Calculated properties

the aqueous cleavage of the Ti-N bond of Ti(OH)3-NH2 (a cluster model of the oxidised surface of a nitride of Ti) by H2O2 (keeping its O-O bond) (3 further explicit waters, etchant at 1 mol/L, a path on which the metal first binds the new group) was studied in LC-ωPBE-D3(BJ)/SMD//B3LYP-D4 (remark: this method missed its lab check; in ωB97M-V/SMD it lies below a neighboring minimum, so is no barrier from that side; includes the metal's uptake of water; the metal may hold too few waters), where its Gibbs energy of the third transition state relative to the separated reactants (H transfer, 25 °C) equals -10.2 kJ/mol.